{"compound": "Pd substituting for one Ta atom in the first layer of the Ta(110) surface", "method": "RPBE on rescaled rev-vdW-DF2 geometries", "remark": "the same calculation in rev-vdW-DF2 missed its lab check on pure metals", "E_f(Pd_Ta) with respect to solid Pd and Ta [eV]": -1.16, "segregation energy E_seg with respect to the same type of site at a depth of 4.6 Å (negative if this site is favoured) [eV]": -0.44}